Computed values

Calculations on interstitial Si in diamond cubic Si in Fd-3m (in its lowest form at each charge) with DFT-r2SCAN yield a lowest principal value of the defect elastic dipole, q = -1, Fermi energy at the valence-band maximum (expansion positive) of -0.1 eV, an intermediate principal value of the elastic dipole tensor (positive = expansive) for charge state -1, Fermi level at the VBM of 8.1 eV and a largest eigenvalue of the defect force-dipole tensor at charge -1, with the Fermi level at the valence band edge (positive when the defect expands the lattice) of 11.3 eV.

Calculations on a rhenium-on-hafnium substitution in monoclinic HfO₂ (charge-state-specific ground-state geometry) with DFT-HSE06 (remark: the supercell may bias an open shell's anisotropy; not checked against measurements) yield a lowest principal value of the defect elastic dipole, q = -1, Fermi energy at the valence-band maximum (expansion positive) of -4.7 eV, an intermediate principal value of the elastic dipole tensor (positive = expansive) for charge state -1, Fermi level at the VBM of 1.0 eV and a largest eigenvalue of the defect force-dipole tensor at charge -1, with the Fermi level at the valence band edge (positive when the defect expands the lattice) of 5.8 eV.

Calculations on tin at an interstitial site in beta-Si₃N₄ (in the energetically most favorable arrangement on its migration route) with DFT-HSE06 (remark: not checked against measurements) yield a P_min (q = 0), lowest principal value of the elastic dipole tensor Pij (P > 0 for expansion) of 4.1 eV, an intermediate principal elastic dipole component, charge 0 (sign convention: positive = expansive) of 15.5 eV and a highest principal component of the elastic dipole tensor, P_max (charge state 0, positive for expansion of the host) of 15.5 eV.

With DFT-PBEsol, we obtain for a bismuth-on-silicon substitution paired with a silicon monovacancy in 4H-SiC (in the energetically most favorable arrangement on its migration route) (remark: a rival form or path lies close; the supercell may bias an open shell's anisotropy; not checked against measurements) a lowest principal value of the defect elastic dipole, q = +1, Fermi energy at the valence-band maximum (expansion positive) of -12.0 eV, an intermediate principal value of the elastic dipole tensor (positive = expansive) for charge state +1, Fermi level at the VBM of 3.9 eV and a largest eigenvalue of the defect force-dipole tensor at charge +1, with the Fermi level at the valence band edge (positive when the defect expands the lattice) of 13.9 eV.

With DFT-HSE06, we obtain for silver at an interstitial site in wurtzite GaN in P6₃mc (in the energetically most favorable arrangement on its migration route) (remark: a rival form or path lies close; not checked against measurements) a lowest principal value of the defect elastic dipole, q = +1, Fermi energy at the valence-band maximum (expansion positive) of 21.8 eV, an intermediate principal value of the elastic dipole tensor (positive = expansive) for charge state +1, Fermi level at the VBM of 23.4 eV and a largest eigenvalue of the defect force-dipole tensor at charge +1, with the Fermi level at the valence band edge (positive when the defect expands the lattice) of 27.3 eV.

With DFT-HSE06, we obtain for C on O's site next to Cl on O's site in β-Ga2O3 in C2/m (in its lowest form at each charge) (remark: not checked against measurements) a lowest principal value of the defect elastic dipole, q = +1, Fermi energy at the valence-band maximum (expansion positive) of 9.1 eV, an intermediate principal value of the elastic dipole tensor (positive = expansive) for charge state +1, Fermi level at the VBM of 20.0 eV and a largest eigenvalue of the defect force-dipole tensor at charge +1, with the Fermi level at the valence band edge (positive when the defect expands the lattice) of 22.4 eV.

With DD-r²SCAN, we obtain for Ti on Al's site in wurtzite AlN in P63mc (in its lowest form at each charge) (remark: not checked against measurements) a P_min (q = 0), lowest principal value of the elastic dipole tensor Pij (P > 0 for expansion) of 3.7 eV, an intermediate principal elastic dipole component, charge 0 (sign convention: positive = expansive) of 7.8 eV and a highest principal component of the elastic dipole tensor, P_max (charge state 0, positive for expansion of the host) of 9.7 eV.

Calculations on a bromine-on-oxygen substitution in bixbyite In₂O₃ in Ia3̄ (charge-state-specific ground-state geometry) with DD-r²SCAN (remark: the supercell may bias an open shell's anisotropy; not checked against measurements) yield a lowest principal value of the defect elastic dipole, q = +2, Fermi energy at the valence-band maximum (expansion positive) of 15.5 eV, an intermediate principal value of the elastic dipole tensor (positive = expansive) for charge state +2, Fermi level at the VBM of 18.2 eV and a largest eigenvalue of the defect force-dipole tensor at charge +2, with the Fermi level at the valence band edge (positive when the defect expands the lattice) of 27.0 eV.

Calculations on a lithium-on-zinc substitution paired with a silicon-on-gallium substitution in InGaZnO₄ in P2/m (cations ordered, energetically most favourable configuration at each charge) with DD-r²SCAN (remark: the supercell may bias an open shell's anisotropy; not checked against measurements) yield a lowest principal value of the defect elastic dipole, q = +1, Fermi energy at the valence-band maximum (expansion positive) of -10.6 eV, an intermediate principal value of the elastic dipole tensor (positive = expansive) for charge state +1, Fermi level at the VBM of -4.0 eV and a largest eigenvalue of the defect force-dipole tensor at charge +1, with the Fermi level at the valence band edge (positive when the defect expands the lattice) of 5.0 eV.

Calculations on a titanium-on-magnesium substitution paired with a magnesium monovacancy in periclase (MgO) (in the energetically most favorable arrangement on its migration route) with DFT-r2SCAN (remark: not checked against measurements) yield a P_min (q = 0), lowest principal value of the elastic dipole tensor Pij (P > 0 for expansion) of -0.5 eV, an intermediate principal elastic dipole component, charge 0 (sign convention: positive = expansive) of 0.9 eV and a highest principal component of the elastic dipole tensor, P_max (charge state 0, positive for expansion of the host) of 2.2 eV.

Calculations on phosphorus at an interstitial site in alpha-quartz SiO₂ (in the energetically most favorable arrangement on its migration route) with DFT-PBEsol (remark: a rival form or path lies close; not checked against measurements) yield a lowest principal value of the defect elastic dipole, q = -1, Fermi energy at the valence-band maximum (expansion positive) of 1.8 eV, an intermediate principal value of the elastic dipole tensor (positive = expansive) for charge state -1, Fermi level at the VBM of 9.6 eV and a largest eigenvalue of the defect force-dipole tensor at charge -1, with the Fermi level at the valence band edge (positive when the defect expands the lattice) of 13.1 eV.

With DD-r²SCAN, we obtain for an aluminum-on-zirconium substitution paired with an oxygen monovacancy in ordered Hf₀.₅Zr₀.₅O₂ in Pc (ordered alloy, ground-state structure in each charge state) (remark: not checked against measurements) a lowest principal value of the defect elastic dipole, q = -1, Fermi energy at the valence-band maximum (expansion positive) of -15.6 eV, an intermediate principal value of the elastic dipole tensor (positive = expansive) for charge state -1, Fermi level at the VBM of -11.9 eV and a largest eigenvalue of the defect force-dipole tensor at charge -1, with the Fermi level at the valence band edge (positive when the defect expands the lattice) of 0.1 eV.

With DFT-r2SCAN, we obtain for an aluminum-on-silicon substitution in sinoite (Si₂N₂O) (charge-state-specific ground-state geometry) (remark: not checked against measurements) a lowest principal value of the defect elastic dipole, q = -1, Fermi energy at the valence-band maximum (expansion positive) of 5.8 eV, an intermediate principal value of the elastic dipole tensor (positive = expansive) for charge state -1, Fermi level at the VBM of 8.2 eV and a largest eigenvalue of the defect force-dipole tensor at charge -1, with the Fermi level at the valence band edge (positive when the defect expands the lattice) of 9.8 eV.

Calculations on interstitial Fe in C in Fd-3m (in the lowest form on its migration path) with DFT-r2SCAN (remark: a rival form or path lies close; this method missed its lab check) yield a P_min (q = 0), lowest principal value of the elastic dipole tensor Pij (P > 0 for expansion) of 18.8 eV, an intermediate principal elastic dipole component, charge 0 (sign convention: positive = expansive) of 38.5 eV and a highest principal component of the elastic dipole tensor, P_max (charge state 0, positive for expansion of the host) of 74.5 eV.

Calculations on carbon at an interstitial site in wurtzite ZnO in P6₃mc (in the energetically most favorable arrangement on its migration route) with DFT-r2SCAN (remark: a rival form or path lies close; not checked against measurements) yield a lowest principal value of the defect elastic dipole, q = +4, Fermi energy at the valence-band maximum (expansion positive) of 34.7 eV, an intermediate principal value of the elastic dipole tensor (positive = expansive) for charge state +4, Fermi level at the VBM of 37.4 eV and a largest eigenvalue of the defect force-dipole tensor at charge +4, with the Fermi level at the valence band edge (positive when the defect expands the lattice) of 37.4 eV.

Calculations on C on O's site in alpha-Al2O3 in R-3c (in its lowest form at each charge) with DFT-HSE06 (remark: the supercell may bias an open shell's anisotropy; not checked against measurements) yield a lowest principal value of the defect elastic dipole, q = -1, Fermi energy at the valence-band maximum (expansion positive) of 3.1 eV, an intermediate principal value of the elastic dipole tensor (positive = expansive) for charge state -1, Fermi level at the VBM of 15.0 eV and a largest eigenvalue of the defect force-dipole tensor at charge -1, with the Fermi level at the valence band edge (positive when the defect expands the lattice) of 16.0 eV.